compound	space group	method	result
Hf2TaAl	P4/mmm, #123	r2SCAN	density of states at the Fermi level 0.90 per eV per atom
Cs3GaS3	C2/m, #12	r2SCAN+rVV10	44 component of the elastic stiffness tensor in Voigt notation 11.1 GPa; 55 component of the elastic stiffness tensor in Voigt notation 13.1 GPa; 66 component of the elastic stiffness tensor in Voigt notation 0.6 GPa; 15 component of the elastic stiffness tensor in Voigt notation -6.1 GPa; 25 component of the elastic stiffness tensor in Voigt notation -0.5 GPa; 35 component of the elastic stiffness tensor in Voigt notation 2.4 GPa
Y2IrGe	P2_1/m, #11	r2SCAN	perceptual lightness L* 74; CIELAB a* 1; colour coordinate b* 5; C* 5
Ir2Al9	P2_1/c, #14	r2SCAN	E_form -0.55 eV/atom